{"formula": "MgFeBeH6", "sg": "R3", "xc": "r2SCAN meta-GGA", "mass density [g/cc]": 2.55, "cohesion energy [eV per atom]": 2.84}
{"formula": "CsB2F7", "sg": "P-421m", "xc": "DFT (PBE)", "formation energy [eV per atom]": -2.95}
{"formula": "InBa3Cl3F6", "sg": "P63/m, hexagonal", "xc": "r2SCAN meta-GGA", "mass density [g/cc]": 4.69, "decomposition energy ΔEd (compound minus competing phases) [meV/atom]": -14, "cohesion energy [eV per atom]": 4.77}
{"formula": "ZrNaCsS3", "sg": "Cmcm, orthorhombic", "xc": "r2SCAN+rVV10", "computed E_gap [eV]": 2.12}
{"formula": "Cu2CsF7", "sg": "Pmma, orthorhombic", "xc": "r2SCAN meta-GGA", "mass density [g/cc]": 4.57, "decomposition energy ΔEd (compound minus competing phases) [meV/atom]": 13, "cohesion energy [eV per atom]": 3.44}
{"formula": "double perovskite BiYBa2O6", "xc": "r2SCAN meta-GGA", "formation energy [eV per atom]": -2.67}
{"formula": "CrK3As2", "sg": "Ibam, orthorhombic", "xc": "r2SCAN meta-GGA", "site magnetic moment (max.) [μ_B]": 3.17, "net magnetization [T]": 0.18, "abs((N_↑ − N_↓)/(N_↑ + N_↓)) at EF [%]": 100, "lowest energy among non-FM spin configurations, referenced to FM [meV per magnetic atom]": 5.1}
{"formula": "Ag3VO4", "sg": "Fdd2", "xc": "HSE06 hybrid DFT", "computed E_gap [eV]": 2.21}
{"formula": "BaNiF4", "sg": "Cmc21", "xc": "HSE06 hybrid DFT", "computed smallest direct gap [eV]": 6.16}
{"formula": "Ba3MnRu2O9", "sg": "R-3m", "xc": "r2SCAN+U", "formation energy [eV per atom]": -2.27}
{"formula": "YOBr", "sg": "P4/nmm, tetragonal", "xc": "derived from G0W0 with the Bethe-Salpeter equation (from r2SCAN)", "computed optical bandgap mismatch relative to a target of 5.2 eV [eV]": 1.13}
{"formula": "Y2Se3", "sg": "Immm, orthorhombic", "xc": "r2SCAN+rVV10", "formation energy [eV per atom]": -2.18}